Calculated properties

[r²SCAN on HSE06 geometries] C (Fd-3m), substitutional N next to substitutional S (N_C–S_C), charge +2, spin 1/2, about C3v symmetry, nucleus: C with 4 C at 1.52 to 1.55 Å, 4.26 Å from the atom with the most spin, mean of 3 alike (remark: in a test radical the isotropic part was over 25% off the all-electron value): isotropic ¹³C hyperfine coupling a = 17.6 MHz, axial ¹³C hyperfine coupling b (A∥ = a + 2b) = 2.24 MHz
[HSE] 4H-SiC (P6_3mc), P incorporated on the C sublattice next to Sc incorporated on the Si sublattice (P_C–Sc_Si), 4H polytype, charge +1, spin 1/2, on the quasi-cubic site of C and the quasi-cubic site of Si, about Cs symmetry, nucleus: C with 3 Si at 1.86 to 1.91 Å and 1 Sc at 2.14 Å, with the most spin: isotropic ¹³C hyperfine coupling a = 65.2 MHz, axial ¹³C hyperfine coupling b (A∥ = a + 2b) = 54.7 MHz, net spin on the atom (in its Voronoi cell) = 0.578 electrons, net s spin on the atom (in its PAW sphere) = 0.019 electrons, net p spin on the atom (in its PAW sphere) = 0.310 electrons